DFT results

Calculations on CdCa2Te3 (space group P-3m1, No. 164) with r2SCAN+D4 yield an average volume per atom of 31 Å³/atom.
With PET-OMAD-S (machine-learned potential), we obtain for SnCu5 (space group C2/m, No. 12) an average volume per atom of 13 Å³/atom.
Calculations on Mg3Hg3Se2S4 (space group Cm) with DFT (r2SCAN) yield an average volume per atom of 25 Å³/atom.
Calculations on Sn2In2Cu (space group Fmm2, No. 42) with SOGGA yield an average volume per atom of 22 Å³/atom.
Calculations on CdPb5Se6 (space group C2/m, No. 12) with hybrid DFT (HSE06) yield an average volume per atom of 28 Å³/atom.
Calculations on InRu2Hf (space group Fm-3m, No. 225) with TM yield an average volume per atom of 16 Å³/atom.
With MACE-MPA-0 (machine-learned potential), we obtain for W2VTiN4 (space group Pmm2, No. 25) an average volume per atom of 10 Å³/atom.
Calculations on Au2Ca4AsP (space group P2/m, No. 10) with DFT (r2SCAN) yield an average volume per atom of 27 Å³/atom.